First-principles data

r2SCAN meta-GGA run on RuBiTe (P21/c, monoclinic) finished: C46 = -20.1 GPa
r²SCAN+U run on Pd3FeBi2O8 (P-1, triclinic) finished: C24 = 6.0 GPa, C25 = 0.6 GPa, C26 = 0.9 GPa, C34 = 36.6 GPa, C35 = -8.7 GPa, C36 = -4.4 GPa